Computed values

formula & space group & method & result \\
\hline
FeBe & P4/mmm & PBE & highest magnetic moment on any atom 1.71 μB; magnetization 1.07 T; unsigned degree of spin polarisation at E$_F$ 77 %; energy by which FM order is favored over the best competing order 4 meV per magnetic atom \\
Cu1 I2 O2 Rb4 & Ibam & r2SCAN+rVV10 & highest magnetic moment on any atom 0.58 μB; magnetization 0.00 T; energy by which FM order is favored over the best competing order -8 meV per magnetic atom \\